Calculated properties

| formula | case | theory | remark | free energy change of the reaction at 25 °C with every gaseous species at 1 bar [eV] | free energy change of the reaction at 400 °C with every gaseous species at 1 bar [eV] | free energy change of the reaction at 900 °C with every gaseous species at 1 bar [eV] |
|---|---|---|---|---|---|---|
| Si$_{32}$P$_{4}$O$_{74}$ model of phosphosilicate glass with one phosphorus atom per eight silicon atoms | reaction P=O + NH3 → P(NH2)-OH of one molecule with one P=O bond, at one 1.45 Å bond picked as typical, with the attacked P bonded to 4 O, and the double bond's O to 1 P | r2SCAN+rVV10 | this method missed its lab check on reaction energies; the glass is a bond-switching model; other bonds change too | 1.17 | 1.83 | 2.67 |